AlInPSb in R3m, rhombohedral (+2.4% strain applied along the [1-100] axis) was studied in HSE06, where its cell volume per atom equals 27.7 Å^3/atom. HgCdSe2 in I-42d, tetragonal was studied in r²SCAN, where its lowest ω_opt(Γ) (< 0 if imaginary) equals 22.14 cm-1.